Simulation summary

With LDA (VWN), we obtain for Sc6Bi2SbS3 [No. 12] (remark: doubtful: it includes the strain energy of another functional's geometry) a ΔH_mix relative to Sc2BiS (R-3m) and Sc2SbS (R-3m) of 2.068 meV atom⁻¹.